First-principles data

Task: estimate the DFT (PBE) result for Na4RuIrO6 in No. 5.
Answer: maximum site-projected spin moment 1.590 μ_B

Q: What does HSE06 hybrid DFT give for CuTi in No. 221 (constrained to the CuZr lattice)?
A: The maximum site-projected spin moment is 0.928 μ_B.

Task: estimate the PBE+U result for Ag5CrNi4O10 in No. 2.
Answer: maximum site-projected spin moment 3.040 μ_B

Q: What does PBE+U give for K2Mn3Si5O14 in P-1?
A: The maximum site-projected spin moment is 4.580 μ_B.